First-principles data

* Ta5WMo4 [P4/mmm]: PBEsol electronic DOS in a window of about ±0.2 eV centered on the Fermi energy 0.693 states/eV per atom
* HfVS2Se2 [P-3m1]: r2SCAN+rVV10 electronic DOS in a window of about ±0.2 eV centered on the Fermi energy 0.277 states/eV per atom, spin polarisation of the electronic states near the Fermi level 84.21 %, maximum local spin moment 1.362 μ_B, orbital moment m$_{orb}$ of the most strongly magnetic element -0.031 μ_B
* BAlPSb [P-4m2]: rSCAN electronic DOS in a window of about ±0.2 eV centered on the Fermi energy 0.108 states/eV per atom
* Ru$_{8}$Ti [I4/mmm]: r²SCAN electronic DOS in a window of about ±0.2 eV centered on the Fermi energy 1.062 states/eV per atom
* ZnAu$_{2}$PdY$_{4}$ [R-3m], at the lattice parameters of Y$_{4}$PdCu$_{2}$Zn: BEEF-vdW electronic DOS in a window of about ±0.2 eV centered on the Fermi energy 0.629 states/eV per atom
* ZnRh$_{3}$La$_{2}$ [R-3m]: HSE06 electronic DOS in a window of about ±0.2 eV centered on the Fermi energy 0.349 states/eV per atom, G$_{H}$ 36.10 GPa, Young's modulus (Voigt–Reuss–Hill average) 97.72 GPa, elastic stiffness constant C$_{11}$ 164.7 GPa, elastic stiffness constant C$_{12}$ 59.10 GPa, elastic stiffness constant C$_{13}$ 87.41 GPa
* WAs [I4$_{1}$md]: rev-vdW-DF2 electronic DOS in a window of about ±0.2 eV centered on the Fermi energy 0.659 states/eV per atom, Fermi-surface average of v$_{F}$ 3.977 10⁵ m/s
* WNi7 [P-6m2]: PBEsol (remark: doubtful: the average over energy may be far from the value at the Fermi level itself, and can even change the other way) electronic DOS in a window of about ±0.2 eV centered on the Fermi energy 0.996 states/eV per atom
* ordered W$_{0.5}$Mo$_{0.5}$ [Cmm2], biaxially strained by +1% in the (001) plane: PBEsol electronic DOS in a window of about ±0.2 eV centered on the Fermi energy 0.568 states/eV per atom, ΔE vs. the undeformed cell 4.391 meV atom⁻¹, average in-plane stress (σ$_{xx}$ + σ$_{yy}$)/2 (tensile > 0) 4.663 GPa
* Sc$_{5}$Sb$_{4}$Se [I4/m], +1.5% strain along the [100] axis, no transverse cell relaxation: LDA electronic DOS in a window of about ±0.2 eV centered on the Fermi energy 0.297 states/eV per atom
* Al$_{3}$Zn$_{2}$NiY$_{3}$ [P-62m], +2% strain along the [0001] axis, no transverse cell relaxation: PBEsol electronic DOS in a window of about ±0.2 eV centered on the Fermi energy 0.720 states/eV per atom, ΔE vs. the undeformed cell 2.080 meV atom⁻¹, uniaxial stress σ (positive in tension) 2.064 GPa
* Cu$_{3}$Ti$_{2}$ [I4/mmm], biaxially strained by +0.5% in the (001) plane: PBEsol electronic DOS in a window of about ±0.2 eV centered on the Fermi energy 0.955 states/eV per atom, spin polarisation of the electronic states near the Fermi level -1.24 %, maximum local spin moment 0.236 μ_B, ΔE vs. the undeformed cell 0.334 meV atom⁻¹, average in-plane stress (σ$_{xx}$ + σ$_{yy}$)/2 (tensile > 0) 0.700 GPa